DFT results

DD-PBE0 on HSE06 geometries predicts that interstitial Hf in monoclinic HfO2 (P21/c) (charge +3, spin 1/2, about C1 symmetry, nucleus: O with 4 Hf at 2.04 to 2.22 Å, 2.04 Å from the atom with the most spin) has a ¹⁷O isotropic hyperfine coupling constant of -0.37 MHz, an electron–nuclear dipolar coupling constant T for ¹⁷O (A∥ = A_iso + 2T) of -3.96 MHz and a site spin magnetisation (Voronoi-cell integration) of 0.032 electrons.
r²SCAN on HSE06 geometries predicts that an arsenic dopant on a silicon site paired with a phosphorus dopant on a silicon site (As_Si–P_Si) in alpha-quartz silica (charge +1, spin 1/2, about C1 symmetry, nucleus: O with 1 Si at 1.65 Å and 1 As at 1.72 Å, 1.72 Å from the atom with the most spin) (remark: this charge is never the stable one; in a test radical the isotropic part was over 25% off the all-electron value) has a ¹⁷O isotropic hyperfine coupling constant of -50.5 MHz and an electron–nuclear dipolar coupling constant T for ¹⁷O (A∥ = A_iso + 2T) of -9.21 MHz.
DD-PBE0 on HSE06 geometries predicts that C on O's site in α-Al2O3 (R-3c) (charge -1, spin 1/2, about C2 symmetry, nucleus: O with 4 Al at 1.85 to 1.96 Å, 2.73 Å from the atom with the most spin, mean of 2 alike) has a ¹⁷O isotropic hyperfine coupling constant of -31.3 MHz, an electron–nuclear dipolar coupling constant T for ¹⁷O (A∥ = A_iso + 2T) of -5.50 MHz, a ¹⁷O quadrupole coupling constant of 2.32 MHz and a site spin magnetisation (Voronoi-cell integration) of 0.039 electrons.